DFT results

## Sr2GeP2 (space group P21/c)
r²SCAN and r²SCAN+rVV10 results
ω_LO,max: 407 cm^-1

## monoclinic Mg₄ZnO₅ (space group C2/m)
r²SCAN results
ω_LO,max: 693 cm^-1

## monoclinic Y₃BiO₃ (space group C2/m)
r²SCAN results
ω_LO,max: 576 cm^-1

## orthorhombic SrCu₂O₃ (space group Cmmm)
PBEsol+U results
ω_LO,max: 655 cm^-1

## LuNiO3 (space group P21/c)
r²SCAN+U and PBEsol+U results
ω_LO,max: 620 cm^-1

## MgCdS2 (space group P-4m2)
r²SCAN results
ω_LO,max: 390 cm^-1

## orthorhombic Ti₂VO₆ (space group Pnnm)
r²SCAN+U and HSE06 results
ω_LO,max: 854 cm^-1

## Sr6ScCr(BO3)6 (space group R-3)
r²SCAN+U and HSE06 results
ω_LO,max: 1349 cm^-1

## Dy2O3 (space group Ia-3)
r²SCAN results
ω_LO,max: 606 cm^-1

## tetragonal Ba₄BiAsO (space group I4mm)
r²SCAN and r²SCAN+rVV10 results
ω_LO,max: 297 cm^-1

## rhombohedral YBiTe₃ (space group R3m)
r²SCAN and r²SCAN+rVV10 results
ω_LO,max: 194 cm^-1

## orthorhombic Ba₄B₂ON₄ (space group Cmce)
r²SCAN results
ω_LO,max: 1746 cm^-1